First-principles data

r2SCAN shifted to the HSE06 gap run on NaTl2SbO6 (R3) finished: static index of refraction (electronic only) = 2.17, optical permittivity ε_opt = 4.73, n(589 nm) = 2.35, zero-frequency electronic birefringence Δn(0) = 0.088, birefringence at a wavelength of 589 nm = 0.070, absorption threshold for vertical transitions at α = 1 μm⁻¹ = 2.37 eV
r²SCAN run on La3Pd3Pt (Imm2) finished: 44 component of the elastic stiffness tensor in Voigt notation = 13.6 GPa, 55 component of the elastic stiffness tensor in Voigt notation = 14.5 GPa, 66 component of the elastic stiffness tensor in Voigt notation = 26.6 GPa
HSE run on FrMnHP3O10 (C2) finished: calculated VBM–CBM gap = 2.86 eV
r²SCAN run on RhPt6Ga (Fmmm) finished: normalized volume derivative of the magnetic moment, (V/M)(dM/dV) = 18.1, modulus of hydrostatic compression = 250 GPa
r2SCAN+rVV10 run on Fe2VS3 (P21/m) finished: principal EFG component Vzz at the V site = 1.35 ×10²¹ V/m², vanadium electric field gradient (EFG) asymmetry parameter = 0.38, V NQCC (absolute value) = 1.70 MHz, frequency of the uppermost V NQR line = 0.359 MHz
r²SCAN run on BiAlO4 (Cmmm) finished: ratio of bulk modulus to shear modulus = 1.92, P-wave velocity VP = 6.66 km/s, shear wave velocity = 3.69 km/s, average elastic wave velocity vm = 4.11 km/s, Debye temp. = 548 K, κph,min = 1.6 W m⁻¹ K⁻¹
r²SCAN run on CePt3B (P4mm) finished: imaginary dielectric function ε2 (interband only) at 3 eV = 17, imaginary dielectric function ε2 (interband only) at 5 eV = 8.1
r²SCAN run on Ca3In3Ga8 (Immm) finished: bare Drude plasma energy = 4.96 eV, unscreened plasma energy (minimum over polarisation directions) = 3.83 eV, energy of the lowest-lying plasmon = 12.67 eV, −ε1/ε2 at 633 nm = 0.23, solar absorptance at zero transmittance = 31 %, luminous transmittance of a 10 nm thick film = 15 %